Crystal, Space group, Method, Distance to the next valence band [eV]
Li₅InBr₈, F4̄3m, r²SCAN+rVV10, 0.00